At the PBEsol level, the (110) surface plane of Ta2W3 in P4/mmm, #123 (slab thickness = 9.0 Å) shows a density of states N(E) averaged over approximately E_F ± 0.2 eV of 0.714 states/eV per atom.